DFT results

| crystal | space group | system | method | remark | result |
|---|---|---|---|---|---|
| (101) ordered Sr0.5Ca1.5Zn surface | #123 | 14.3 Å slab | HSE06 | doubtful | mean density of states in a window of roughly ±0.2 eV centred on E_F 0.804 states/eV per atom |
| (101) Ta2Al surface | #140 | 9.9 Å slab | r²SCAN+SOC | - | mean density of states in a window of roughly ±0.2 eV centred on E_F 0.796 states/eV per atom |
| (001) La2PtPd2 surface | #71 | 4.0 Å slab | r²SCAN+rVV10 | - | mean density of states in a window of roughly ±0.2 eV centred on E_F 0.992 states/eV per atom |
| ZrTa2Al4 | #139 | - | vdW-DF-cx | - | mean density of states in a window of roughly ±0.2 eV centred on E_F 0.329 states/eV per atom |
| MnCo | Pmma | - | r2SCAN | - | mean density of states in a window of roughly ±0.2 eV centred on E_F 0.827 states/eV per atom; average Fermi velocity 3.136 10⁵ m/s |
| (001) Ta2Sn surface | #139 | 9.0 Å slab | PBEsol | - | mean density of states in a window of roughly ±0.2 eV centred on E_F 0.901 states/eV per atom |
| (10-10) AuPd2InSn2 surface | #164 | 7.9 Å slab | r²SCAN+SOC | doubtful | mean density of states in a window of roughly ±0.2 eV centred on E_F 0.345 states/eV per atom |
| Hf2Co2In | P4/mbm | (100) surface, 10.6 Å film | PBEsol | - | mean density of states in a window of roughly ±0.2 eV centred on E_F 0.680 states/eV per atom |
| Nb5Te | #65 | - | PBEsol | - | mean density of states in a window of roughly ±0.2 eV centred on E_F 0.731 states/eV per atom |
| Ca2PdAu | #225 | - | HISS+SOC | - | mean density of states in a window of roughly ±0.2 eV centred on E_F 0.350 states/eV per atom; average Fermi velocity 8.229 10⁵ m/s |
| (110) TaCo8 surface | #139 | 10.6 Å slab | HSE06 | - | mean density of states in a window of roughly ±0.2 eV centred on E_F 0.353 states/eV per atom; spin polarization P close to the Fermi level -5.22 %; maximum site-projected spin moment 1.897 μ_B |
| (110) Pd3Te surface | #82 | 14.4 Å slab | HSE03 | - | mean density of states in a window of roughly ±0.2 eV centred on E_F 0.306 states/eV per atom |
| TiTa2Se4 | C2/m | - | BEEF-vdW | - | mean density of states in a window of roughly ±0.2 eV centred on E_F 0.518 states/eV per atom; spin polarization P close to the Fermi level 36.03 %; maximum site-projected spin moment 0.999 μ_B |
| YbCuSb2 | P4/nmm | (101) surface, 11.7 Å film | r²SCAN+D4 | - | mean density of states in a window of roughly ±0.2 eV centred on E_F 0.411 states/eV per atom |
| Y2AuSi2 | P4/mbm | (100) surface, 13.6 Å film | sX-LDA | - | mean density of states in a window of roughly ±0.2 eV centred on E_F 0.455 states/eV per atom |
| Y3CoTe | #11 | - | PBEsol | - | mean density of states in a window of roughly ±0.2 eV centred on E_F 0.815 states/eV per atom; isotropic shear modulus μ (Hill approximation) 32.52 GPa; Young's modulus E in the Hill approximation 83.37 GPa; Poisson's ratio (Hill) 0.282; polycrystalline longitudinal elastic wave velocity v_l 4.202 km s⁻¹; polycrystalline transverse sound velocity 2.316 km s⁻¹ |
| (010) HfTaNiSi2 surface | #12 | 5.7 Å slab | r2SCAN | - | mean density of states in a window of roughly ±0.2 eV centred on E_F 0.761 states/eV per atom |
| (11-20) Pt2AuZn7 surface | #156 | 8.5 Å slab | r2SCAN | - | mean density of states in a window of roughly ±0.2 eV centred on E_F 0.327 states/eV per atom |
| SrTl | - | (110) slab, film thickness ~8 Å | r2SCAN | - | mean density of states in a window of roughly ±0.2 eV centred on E_F 0.746 states/eV per atom |
| RuRhCoAl | P3m1 | (11-20) surface, 5.4 Å film | HSE06 | - | mean density of states in a window of roughly ±0.2 eV centred on E_F 0.386 states/eV per atom; spin polarization P close to the Fermi level 9.26 %; maximum site-projected spin moment 2.359 μ_B |
| PtTe2 | #186 | 2D slab, N = 3 layers | r²SCAN+D3(BJ) | - | mean density of states in a window of roughly ±0.2 eV centred on E_F 0.235 states/eV per atom |
| MgHfZrAg | P4mm | (110) surface, 6.7 Å film | HSE06 | - | mean density of states in a window of roughly ±0.2 eV centred on E_F 0.675 states/eV per atom |
| In3PSb2 | P-3m1 | (11-20) surface, 8.0 Å film | PBEsol | - | mean density of states in a window of roughly ±0.2 eV centred on E_F 0.527 states/eV per atom |
| Ti3Mo2 | R-3m | (0001) surface, 9.1 Å film | HSE06 | - | mean density of states in a window of roughly ±0.2 eV centred on E_F 0.982 states/eV per atom |